{"formula": "low-density non-crystalline InGaZnO4 (mass density 5.53 g/cm³)", "case": "O atom (bonded to 2 In and 1 Zn at 1.97 to 2.09 Å), quenched, defect-free, sample ID 7", "xc": "r2SCAN with semicore states", "remark": "such values missed their lab check; a learned potential made the glass", "quadrupole coupling C_Q of ¹⁷O [MHz]": 4.96}
{"formula": "In-Ga-Zn oxide (amorphous, 5:1:3 metal atomic ratio)", "case": "O atom (bonded to 3 In and 1 Zn; to 2 In and 2 Zn without the defect; 3.86 Å from the defect) at interstitial H (charge -1; as a hydroxyl; nearest metals Zn at 2.7 Å, In at 2.8 Å, In at 2.8 Å, In at 2.8 Å and Zn at 2.9 Å)", "xc": "HSE06 on r2SCAN geometries", "remark": "such values missed their lab check; a learned potential made the glass; it may ionize in a larger cell; metals trap two of the electrons, and in HSE06 such forms are almost never as stable as charge +1; includes a lasting rearrangement of the glass", "quadrupole coupling C_Q of ¹⁷O [MHz]": 2.75}
{"formula": "amorphous In-Ga-Zn oxide (In:Ga:Zn = 4:1:1)", "case": "O atom (bonded to 2 In and 2 Ga at 1.91 to 2.39 Å), defect-free, quenched sample 1", "xc": "LAK on r2SCAN geometries", "remark": "such values missed their lab check; a learned potential made the glass", "quadrupole coupling C_Q of ¹⁷O [MHz]": 4.30}
{"formula": "amorphous In-Ga-Zn oxide (In:Ga:Zn = 3:2:1)", "case": "O atom (bonded to 1 In and 2 Ga; 3.47 Å from the defect) at interstitial H (charge +1; as a hydroxyl; nearest metals Ga at 2.4 Å, Zn at 2.5 Å, Ga at 3.1 Å, In at 3.2 Å and Zn at 3.7 Å)", "xc": "HSE06 on r2SCAN geometries", "remark": "such values missed their lab check; a learned potential made the glass", "quadrupole coupling C_Q of ¹⁷O [MHz]": 6.43}
{"formula": "amorphous gallium zinc oxide with an atomic Ga:Zn ratio of 2:1", "case": "O atom (bonded to 2 Ga and 1 Zn at 1.79 to 2.08 Å), quenched, defect-free, sample ID 1", "xc": "HSE06 on r2SCAN geometries", "remark": "such values missed their lab check; a learned potential made the glass; the sign means little, as η is near 1", "quadrupole coupling C_Q of ¹⁷O [MHz]": -3.98}
{"formula": "In-Ga-Zn oxide (amorphous, 2:2:1 metal atomic ratio)", "case": "O atom (bonded to 3 In and 1 Ga; 3.92 Å from the defect) at interstitial H (charge +1; as a hydroxyl; nearest metals Zn at 2.4 Å, Zn at 2.4 Å, In at 2.7 Å, In at 3.4 Å and Ga at 3.5 Å)", "xc": "r2SCAN meta-GGA", "remark": "such values missed their lab check; a learned potential made the glass", "quadrupole coupling C_Q of ¹⁷O [MHz]": 2.13, "field-gradient asymmetry η": 0.47}
{"formula": "In-Ga-Zn oxide (amorphous, 2:1:1 metal atomic ratio)", "case": "O atom (bonded to 2 In, 1 Ga and 1 Zn; to 2 In and 1 Ga without the defect; 3.19 Å from the defect) at interstitial H (charge -1; as a hydroxyl; nearest metals In at 2.4 Å, In at 2.6 Å, Zn at 2.6 Å, In at 2.6 Å and In at 3.3 Å)", "xc": "HSE06 on r2SCAN geometries", "remark": "such values missed their lab check; a learned potential made the glass; it may ionize in a larger cell; metals trap two of the electrons, and in HSE06 such forms are almost never as stable as charge +1", "quadrupole coupling C_Q of ¹⁷O [MHz]": 3.65}
{"formula": "In2O3 (amorphous)", "case": "O atom (bonded to 4 In; 3.65 Å from the defect) (the higher in coupling of 2 such) at an O vacancy (charge +2; the missing O was bonded to 3 In; nearest metals In at 2.2 Å, In at 2.6 Å, In at 2.7 Å, In at 3.4 Å and In at 3.7 Å)", "xc": "r2SCAN meta-GGA", "remark": "such values missed their lab check; a learned potential made the glass; includes a lasting rearrangement of the glass", "quadrupole coupling C_Q of ¹⁷O [MHz]": -2.44, "field-gradient asymmetry η": 0.40}